DFT results

Task: estimate the one-shot HSE06 on r2SCAN+rVV10 orbitals and geometries result for a free-standing (11-20) film of 4 cation layers cut from hexagonal (P-3m1) La2O3 (indices in the a, b, c = 3.9, 3.9, 6.1 Å setting, adsorbate-free) (remark: not checked against measurements; the k-mesh can miss a band edge).
Answer: energy from the valence band maximum to the vacuum level (average of both surfaces) 4.86 eV, electron affinity averaged over both surfaces 0.90 eV and calculated bandgap (counting any surface states) 3.96 eV

Q: What does rev-vdW-DF2 give for CH3O* on Cu(111) (surface cell area 0.9 nm²)?
A: The electron work function at a surface coverage of 8.9 nm⁻² is 3.82 eV, the mean Bader partial charge summed over each adsorbate, at 8.9 adsorbates per square nanometer is -0.58 e, the electron work function at a surface coverage of 10.0 nm⁻² is 4.00 eV and the mean Bader partial charge summed over each adsorbate, at 10.0 adsorbates per square nanometer is -0.57 e.

Task: estimate the LAK ΔSCF on r2SCAN geometries result for an O atom (neighbours Ga at 1.85 Å (which has 4 O), Zn at 2.05 Å (4 O), Zn at 2.13 Å (5 O), In at 2.15 Å (5 O); 3.01 Å from the defect) at an O vacancy (charge 0; the missing O was bonded to 1 In, 1 Ga and 1 Zn; nearest metals Ga at 1.8 Å, In at 2.1 Å, Zn at 2.4 Å, Ga at 2.8 Å and Ga at 3.2 Å) in amorphous InGaZnO4 (a-InGaZnO4) (remark: not checked against measurements; a learned potential made the glass; it may ionize in a larger cell).
Answer: core-electron binding energy shift ΔCEBE of O 1s from the O mean in the defect-free film 0.23 eV

Task: estimate the rev-vdW-DF2 result for N-terminated ε-TaN(10-11) with one Ta atom 3.7 Å below the surface replaced by P (remark: this method missed its lab check on pure metals; metastable, as a structure with a displaced host atom lies lower).
Answer: substitution energy of P for Ta (P referenced to gas-phase PH3 minus 3/2 H2, Ta to solid Ta) 5.27 eV

Task: estimate the HSE06 hybrid DFT result for tetragonal (P42/nmc) HfO2 with Ce on 12.5% of the cation sites, with the dopants filling adjacent cation planes in turn, normal to the polar phase's c axis (stress-free, Hf28Ce4O64 cell) (remark: not checked against measurements; the tetragonal cell is distorted, and is tetragonal only on average).
Answer: one third of the trace of the optical dielectric tensor 4.61

Q: What does one-shot HSE06 on r2SCAN+rVV10 orbitals and geometries give for a free-standing (001) slab of monoclinic (P21/c) HfO2 with 6 cation layers (2×1 cell, bare, doped with 2 N for O and 1 O vacancy per 53 Å² cell, dopants in the middle layers) (remark: not checked against measurements)?
A: The ΔE_sol (reactant NH3, product H2O) is 3.106 eV per N.

Task: estimate the LC-ωPBE-D3(BJ)/SMD//B3LYP-D4 with no outer waters result for the aqueous equilibrium [Co(H2O)6]²⁺ + C2O4²⁻ ⇌ [Co(C2O4)(H2O)4] + 2 H2O (ligand, in any protonation state: oxalate) (remark: the same calculation in ωB97M-V/SMD missed its lab check; the method's mean absolute error on like measurements is 8.8 log units).
Answer: log K for binding at 25 °C 14.9

Task: estimate the r2SCAN+rVV10//rev-vdW-DF2 result for CF4 adsorbed on Rh(211) (remark: the same calculation in rev-vdW-DF2 missed its lab check on binding energies; the slab's lower magnetic state isn't used).
Answer: G_ads (harmonic), 10 Pa, 200 °C 0.77 eV, G_ads (harmonic), 10 Pa, 300 °C 0.97 eV and G_ads (harmonic), 10 Pa, 400 °C 1.17 eV

Q: What does r2SCAN+rVV10 give for the reaction Hf(NMe2)4 → C8H23HfN4* + H* (by C-H scission; Hf(NMe2)4 = tetrakis(dimethylamido)hafnium) at a full inhibitor layer of benzenethiol (bound by PhSH → C6H5* + S* + ½ H2; 1.9 per nm²), less one molecule per cell, on pristine Ru(0001) (1.57 nm² supercell)?
A: The reacting C···H separation at the transition state is 1.49 Å, the reacting H···Ru separation at the transition state is 1.74 Å and the reacting C···Ru separation at the transition state is 2.27 Å.

Q: What does transition-state theory on r2SCAN+rVV10 give for the reaction MoCl5 → MoCl4* + Cl* at a full inhibitor layer of (dimethylamino)trimethylsilane (bound by SiMe3(NMe2) + H* → SiC3H9* + C2H7N; 3.4 per nm²) on amorphous TiO2 surface bearing 4.1 OH groups per nm² (10 Pa gas pressure, 1.46 nm² cell) (remark: not checked against measurements; from a constrained structure, not a true saddle; one patch of a glass that a learned potential made; the product can fall back, so it assumes a further step that takes 1 s; the top may be a constrained point on the way into the layer; with estimated vibrations)?
A: The log10 of the site-normalized net reaction rate in s⁻¹ at 250 °C, with competing channels neglected is -7.7, the log10 of the site-normalized net reaction rate in s⁻¹ at 400 °C, with competing channels neglected is -9.2 and the log10 of the site-normalized net reaction rate in s⁻¹ at 550 °C, with competing channels neglected is -10.0.

Q: What does r2SCAN+rVV10 give for Mo(CO)6 adsorbed on the clean α-MoO3(010) surface (undissociated, 0.77 molecules/nm²)?
A: The sum of the net atomic Bader charges over the adsorbate is 0.02 e and the E_vac(after adsorption) − E_vac(before adsorption) is -0.22 eV.

Task: estimate the transition-state theory on r2SCAN+rVV10 result for the reaction [CH3O3S]* + MoCl5 → Cl* + [CH3O3S]MoCl4* at a full inhibitor layer of methanesulfonic acid (bound by MeSO3H → CH3SO3* + ½ H2; 6.1 per nm²) on pristine W(110) (10 Pa gas pressure, 1.48 nm² cell) (remark: not checked against measurements; each molecule is taken to wait as the bound ion; from a constrained structure, not a true saddle; the adsorbed precursor is ionized, so this holds only at about one per cell; with estimated vibrations).
Answer: Arrhenius activation energy referenced to the adsorbed state at 400 °C 4.40 eV, base-10 logarithm of the Arrhenius A factor for reaction from the adsorbed precursor state in s⁻¹ at 400 °C 11.4 and common logarithm of the forward reaction rate coefficient (per second, from the adsorbed state) at 400 °C -21.6